First-principles data

* ZnMoN<sub>2</sub> (P6<sub>3</sub>mc), +1% biaxial strain in the (10-10) plane: optB86b-vdW DOS within ~0.2 eV of E<sub>F</sub> 0.037 states/eV per atom
* CsKHgF<sub>6</sub> (P3m1), on the lattice of CsRbHgF6: DFT-LDA (remark: doubtful: the average over energy may be far from the value at the Fermi level itself, and can even change the other way) DOS within ~0.2 eV of E<sub>F</sub> 1.018 states/eV per atom
* PdCuSn<sub>2</sub> (Fm-3m): r2SCAN meta-GGA (remark: without LO-TO splitting) ω<sub>max</sub>(Γ) 104 cm⁻¹
* YCo<sub>2</sub>B<sub>2</sub> (Fddd): DFT (PBEsol) E<sub>form</sub> -0.6 eV per atom
* MgScNS (P4/mmm): DFT (PBEsol) ω<sub>max</sub>(Γ) of the simulation cell 505.8 cm⁻¹
* FeAlO<sub>4</sub> (P2<sub>1</sub>/c): PBEsol+DMFT (remark: not the ground state) largest paramagnetic-state d-shell local moment at long times 2.804 Bohr magnetons, maximum instantaneous local moment of a d shell 3.075 Bohr magnetons
* CaBi<sub>2</sub>ZrO<sub>6</sub> (R-3): HSE06 hybrid DFT (remark: doubtful: it includes the strain energy of another functional's geometry) E<sub>form</sub> -2.2 eV per atom
* Cr<sub>3</sub>Ge (Pm-3m): r2SCAN meta-GGA ρ<sub>calc</sub> 7.885 g cm⁻³, average nearest-neighbor distance 2.572 Å, unit-cell parameter a 3.638 Å, average distance from the Cr site to its 12 nearest neighbors 2.572 Å; vs lab value: Cr3Ge (cubic, Pm-3n): density 7.68 g/cm³ (theoretical)